DFT results

Ca3YZn4 (P4/mmm) by r2SCAN -> volume-normalised absorption cross-section of a small spherical particle in water over 400–700 nm 26 μm²/μm³, volume-normalised absorption cross-section of a small spherical particle in water over 700–1350 nm 7.9 μm²/μm³